Formula & Space group & Functional & Calculated band gap [eV] & measured \\
\hline
orthorhombic FrFe2Se3 & Cmcm, no. 63 & HSE06 hybrid DFT & 2.17 & - \\
triclinic CsGaUO2(PO4)2 & P-1, no. 2 & HSE06 hybrid DFT & 4.61 & - \\
hexagonal Zr3NiRu2Ga3 & P-62m, no. 189 & r2SCAN meta-GGA & 0.00 & - \\
rhombohedral SrBi2HfO6 & R3, no. 146 & HSE06 hybrid DFT & 4.17 & - \\
orthorhombic Ba2MnNbO6 & Pnma, no. 62 & r2SCAN+U & 1.28 & - \\
triclinic La3AuS6 & P-1, no. 2 & HSE06 hybrid DFT & 1.70 & - \\
monoclinic Li3Ca2TaO6 & C2/m, no. 12 & HSE06 hybrid DFT & 6.07 & - \\
La5IrSi2 & Pnma & r2SCAN meta-GGA & 0.00 & - \\
triclinic Ag2Se2O7 & P-1, no. 2 & r2SCAN meta-GGA & 1.27 & - \\
orthorhombic Cs6SF4 & Cmcm, no. 63 & HSE06 hybrid DFT & 3.19 & - \\
triclinic SnSb2Se5 & P1, no. 1 & HSE06 hybrid DFT & 2.07 & - \\
W2Mo5Cr & P2/m & r2SCAN meta-GGA & 0.00 & - \\
monoclinic CeAgO(AsO4) & C2/c, no. 15 & HSE06 hybrid DFT & 3.27 & - \\
triclinic C16H18OS & P-1, no. 2 & HSE06 hybrid DFT & 4.82 & - \\
Ta2WTe4Se2 & P3m1 & HSE06 hybrid DFT & 0.00 & - \\
hexagonal Co3Ni3Ir & P6_3/m, no. 176 & r2SCAN meta-GGA & 0.00 & - \\
SrFeGa3 & Pm-3m & r2SCAN meta-GGA & 0.00 & - \\
In2UCl6 & P21/c & HSE06 hybrid DFT & 2.97 & - \\
cubic Cr3B7O13Cl & - & HSE06 hybrid DFT & 4.60 & - \\
monoclinic aluminum monosulfide & C2/m, no. 12 & HSE06 hybrid DFT & 2.10 & - \\
Na3PaF7 & Cm & r2SCAN meta-GGA & 1.39 & - \\
BaSr4Tl5 & P4/mmm & r2SCAN meta-GGA & 0.27 & - \\
cubic Fr2NaLuI6 & Fm-3m, no. 225 & HSE06 hybrid DFT & 4.44 & - \\
Cs3PbHg2F9 & P-3m1 & HSE06 hybrid DFT & 2.69 & - \\
tetragonal AgNi2F6 & P4_2/mnm, no. 136 & HSE06 hybrid DFT & 2.00 & - \\
trigonal copper gallium telluride & P3m1, no. 156 & HSE06 hybrid DFT & 0.00 & CuGaTe2 (phase not stated): band gap 1.23 eV (298 K, direct) \\
Ag2UO2F4 & C2/m & r2SCAN meta-GGA & 1.75 & - \\
orthorhombic KPH4 & Cmcm, no. 63 & HSE06 hybrid DFT & 3.14 & - \\
monoclinic Cs2AgU3S8 & Cm, no. 8 & HSE06 hybrid DFT & 0.24 & - \\
rhombohedral TlBiZn2Cl8 & R-3, no. 148 & r2SCAN+rVV10 & 3.68 & - \\
monoclinic K2Tl3AgBr6 & C2/m, no. 12 & r2SCAN+rVV10 & 2.84 & - \\
tetragonal ordered Ba0.5Sr0.5CuSF & P4mm, no. 99 & HSE06 hybrid DFT & 2.90 & - \\